Simulation summary

YCu3Ga2 (space group P63/mmc, no. 194), neutral V_Cu (7-fold site), pure-element reservoirs, 36-atom supercell | PBEsol | energy of formation: 0.66 eV
RuAg2O2F4 (space group C2/m, no. 12) | r2SCAN+rVV10 | cell volume per atom: 13.5 Å^3/atom
SeO2 (space group Pmc21), Pb substituting for Se (site 2 of 2), 25% Pb | mBEEF | computed maximum gap around the Fermi energy: 1.141 eV | computed energy gap between occupied and unoccupied states: 1.141 eV
inverse Heusler Fe2CoGe | OFR2 (remark: doubtful: it includes the strain energy of another functional's geometry) | formation energy: -0.16 eV/atom
CrSnO2 (space group P63/mmc, no. 194), Pb_Sn, on 1 of 8 sublattice sites | r²SCAN | lattice parameter a: 3.065 Å | c lattice constant: 13.15 Å | average distance from the dopant site to its 2 nearest neighbors: 2.394 Å | relative variation of the volume per atom: 0.896 %
(110)-oriented WIr5Al4 surface (space group P4/mmm, no. 123), t_film = 8.2 Å | r²SCAN | mean nearest-neighbor separation: 2.545 Å | z_max − z_min of the slab's atomic positions: 6.629 Å | shortest interatomic contact: 2.476 Å
GaAl2B2As5 (space group R3m), (11-20) surface, 3.8 Å film | r²SCAN | conduction band minimum below the vacuum level: 4.23 eV
(100)-oriented IrAl3 surface (space group P42/mnm, no. 136), t_film = 6.5 Å | PBEsol | surface energy: 2.03 J m⁻²
rhombohedral graphite (C) (space group R-3m, no. 166), Cl_C, x_Cl = 3.12% | r2SCAN+rVV10 (remark: doubtful) | computed maximum gap around the Fermi energy: 0.358 eV [experimental value: undoped C (diamond, Fd-3m): band gap = 5.47 eV (300 K)]
MnTe2 (space group P-3m1, no. 164), ultrathin sheet, layer count 2 | HSE06 | work function φ: 5.06 eV
YRu2GeC (space group Cmcm, no. 63) | r²SCAN | electronic DOS in a window of about ±0.4 eV centered on the Fermi energy: 0.570 states/eV per atom
Sr2AuSb (space group Fm-3m) | HISS+SOC | computed Eg: 0.78 eV